Computed values

Crystal & System & Functional & Remark & Molecular adsorption energy (negative if bound) [eV] \\
\hline
methylated amorphous SiO2 with 2.8 Si-CH3/nm² and 1.4 OH/nm² (model of SiOCH) & MoO2Cl2 adsorbed on a full inhibitor layer of butylphosphonic acid (bound by BuPO3H2 + OH* → PC4H10O3* + H2O; 0.7 per nm²), 1.45 nm² cell & rev-vdW-DF2//r²SCAN+rVV10 & not checked against measurements; one patch of a glass that a learned potential made; the slab may have a lower form & -0.85 \\
clean Ru(0001) & RuO4 adsorbed on a full inhibitor layer of butylphosphonic acid (bound by BuPO3H2 → PC4H10O3* + ½ H2; 5.7 per nm²), 1.57 nm² cell & optB88-vdW//r²SCAN+rVV10 & not checked against measurements; the adsorbed precursor is ionized, so this holds only at about one per cell; the reference layer relaxed to a lower form & -1.17 \\
clean W(110) & tetrakis(dimethylamido)hafnium adsorbed on a full inhibitor layer of thiophene (bound by thiophene → C4H4S*; 2.7 per nm²), less one molecule per cell,, 1.48 nm² cell & r²SCAN+rVV10 & not checked against measurements & -1.13 \\
NH2/NH-terminated amorphous Si3N4 (4.3 NH2/nm², 4.3 NH/nm²) & bis(tert-butylimido)bis(dimethylamido)molybdenum adsorbed, 2.33 nm² cell & ωB97M-V//r²SCAN+rVV10 & not checked against measurements; one patch of a glass that a learned potential made; the slab has a lower form & -1.21 \\
a-HfO2 with a surface OH coverage of 6.7 per nm² & tetrakis(dimethylamido)hafnium adsorbed on a full inhibitor layer of ethanol (bound by EtOH + OH* → C2H5O* + H2O; 5.9 per nm²), less one molecule per cell,, 1.19 nm² cell & ωB97M-V//r²SCAN+rVV10 & not checked against measurements; one patch of a glass that a learned potential made & -0.97 \\